Simulation summary

| compound | symmetry | theory | result |
|---|---|---|---|
| La2CoGeO6 | R-3 | r2SCAN+U shifted to the HSE06 gap | lowest photon energy with direct absorption coefficient α_dir ≥ 1 μm⁻¹ 4.91 eV; theoretical excess of the optical onset over the energy gap 0.59 eV; lowest photon energy with direct absorption coefficient α_dir ≥ 10 μm⁻¹ 5.53 eV; 589 nm absorption coefficient due to k-conserving transitions 0.00 per μm; ideal solar cell efficiency for a 0.5 μm thick absorber with direct absorption only 0.0 % |
| C12H13NO2 | P2_1 | r2SCAN+rVV10 | occupation n_2p per C atom 2.8; mean energy of the filled carbon 2p states measured from the valence band edge -4.44 eV; occupation n_1s per H atom 0.7; mean energy of the filled hydrogen 1s states measured from the valence band edge -5.10 eV; occupation n_2p per O atom 4.6; mean energy of the filled oxygen 2p states measured from the valence band edge -3.41 eV |